Simulation summary

Compound  System  Theory  Remark  Electron affinity (EA) based on the bulk conduction band edge, averaged over the top and bottom surfaces [eV]
vacuum-separated ZrO2 (100) slab containing 8 cation planes and constructed from the tetragonal structure (space group P42/nmc)  indices for (a, b, c) = (3.6, 3.6, 5.2) Å, 5 H2O(ads) per 37 Å² on each side  r²SCAN+rVV10  not checked against measurements; some molecules are loosely bound and turn easily; sensitive to the arrangement of H; the k-mesh can miss a band edge  1.50
unsupported (100) nanosheet comprising 6 cationic layers of m-Hf0.5Zr0.5O2 (P21/c)  cations ordered in alternating Hf and Zr planes, 1 HF per surface, in-plane cell area 27 Å²  HSE06 on r²SCAN+rVV10 geometries  not checked against measurements; sensitive to the arrangement of H; the k-mesh can miss a band edge  3.73
unsupported (110) nanosheet comprising 8 cationic layers of m-HfO2 (P21/c)  biaxially strained by -1.5%, no adsorbates  one-shot HSE06 on r²SCAN+rVV10 orbitals and geometries  not checked against measurements; the k-mesh can miss a band edge  1.12